First-principles data

C7H10N2O5 (space group No. 4) / r2SCAN+rVV10 / N 2p PDOS per atom integrated over occupied states 3.5 / N 2p-band center vs. VBM (occupied states) -5.16 eV
Al1 Ca4 In3 (space group No. 123) / r2SCAN meta-GGA / In 5s PDOS per atom integrated over occupied states 1.6 / centroid of the occupied In 5s PDOS (EF = 0) -5.30 eV / In 5p PDOS per atom integrated over occupied states 2.7 / centroid of the occupied In 5p PDOS (EF = 0) -1.59 eV / Al 3p PDOS per atom integrated over occupied states 2.7 / centroid of the occupied Al 3p PDOS (EF = 0) -1.49 eV
Bi1 Nb3 O24 P6 (space group No. 146) / r2SCAN meta-GGA / P 3p PDOS per atom integrated over occupied states 1.0 / P 3p-band center vs. VBM (occupied states) -5.60 eV / O 2p PDOS per atom integrated over occupied states 5.0 / O 2p-band center vs. VBM (occupied states) -3.39 eV
Tutton salt Rb2Mg(SeO4)2·6H2O / r2SCAN meta-GGA / Rb 4p PDOS per atom integrated over occupied states 6.0 / Rb 4p-band center vs. VBM (occupied states) -7.89 eV / H 1s PDOS per atom integrated over occupied states 0.4 / H 1s-band center vs. VBM (occupied states) -6.28 eV / Se 4p PDOS per atom integrated over occupied states 1.4 / Se 4p-band center vs. VBM (occupied states) -4.61 eV
KHoP4O12 (space group C2/c) / r2SCAN meta-GGA / O 2p PDOS per atom integrated over occupied states 5.0 / O 2p-band center vs. VBM (occupied states) -2.90 eV
Ge2 Pd8 Sn1 (space group No. 12) / r2SCAN meta-GGA / Pd 4d PDOS per atom integrated over occupied states 9.3 / centroid of the occupied Pd 4d PDOS (EF = 0) -2.97 eV / Sn 5s PDOS per atom integrated over occupied states 1.4 / centroid of the occupied Sn 5s PDOS (EF = 0) -8.09 eV / Sn 5p PDOS per atom integrated over occupied states 2.6 / centroid of the occupied Sn 5p PDOS (EF = 0) -3.71 eV
Ge6 Ho4 Ir7 (space group No. 229) / r2SCAN meta-GGA / Ho 5d PDOS per atom integrated over occupied states 2.2 / centroid of the occupied Ho 5d PDOS (EF = 0) -3.57 eV / Ir 5d PDOS per atom integrated over occupied states 8.0 / centroid of the occupied Ir 5d PDOS (EF = 0) -3.02 eV / Ge 4s PDOS per atom integrated over occupied states 1.3 / centroid of the occupied Ge 4s PDOS (EF = 0) -9.48 eV
Ca1 Mg2 Rh2 (space group No. 127) / r2SCAN meta-GGA / Rh 4d PDOS per atom integrated over occupied states 9.0 / centroid of the occupied Rh 4d PDOS (EF = 0) -1.64 eV